Computed values

* monoclinic In2CuGa3O6 (No. 12), (001) in-plane biaxial strain of +1.5%: N12 density of states N(E) averaged over approximately EF ± 0.4 eV 0.214 states/eV per atom
* orthorhombic MgHg2ZnTe4 (No. 25): hybrid DFT (HSE06) calculated energy band gap 1.13 eV
* rhombohedral KCuF2 (No. 166): SevenNet-l3i5 (machine-learned potential) bulk modulus B 22 GPa
* tetragonal Ti2Co (No. 140), using the Zr2Co cell parameters: DFT (r2SCAN) (remark: without LO-TO splitting) highest Γ-point phonon frequency 216 cm-1
* burnt lime, at 4 GPa: hybrid DFT (HSE06) calculated energy band gap 5.31 eV [experiment: CaO (Fm-3m) at ambient pressure: band gap 6.9 eV (direct, optical)]
* Ga4N3As (P3m1), -3% uniaxial strain along [1-100]: PET-MAD-S 1.6 (machine-learned potential) V/N 13.5 Å^3/atom
* Ba2MgAgAu4Zn4 (C2/m): DFT (r2SCAN) lowest Γ-point phonon frequency excluding acoustic modes (imaginary reported as negative) 43.01 cm-1
* tetragonal Mg5PdSn (No. 123): DFT-PBEsol bulk modulus B 54 GPa
* SrSnP (P4/nmm): DFT (r2SCAN) (remark: without LO-TO splitting) highest Γ-point phonon frequency 356 cm-1
* cubic MnIrPtAl (No. 216): DFT (r2SCAN) magnetic moment 1.24 μB per atom
* CSiGe2 (Pmm2): DFT (LDA) heat of formation 0.40 eV per atom
* monoclinic Ti2TaMo3 (No. 10): hybrid DFT (HSE06) density of states N(E) averaged over approximately EF ± 0.2 eV 0.895 states/eV per atom
* monoclinic Cu3BiTe4 (No. 12): DFT-PBEsol V/N 23.8 Å^3/atom
* HfWSe2Te2 (P-6m2): DFT (LDA) (remark: doubtful: it relaxed to a cell whose proportions differ from the given one's by over 8%) calculated energy band gap 0.00 eV
* tetragonal Sr2CaMgO4 (No. 119): PBEsol+D3(BJ) (remark: doubtful: the cell and its end members may not have kept one structure) mixing energy relative to SrCaO2 and SrMgO2 in the I41/amd structure 22.52 meV/atom
* Ba6Cu2AuBi3 (Immm): hybrid DFT (HSE06) calculated direct band gap 0.795 eV, orientationally averaged effective hole mass (harmonic average) 0.298 m_e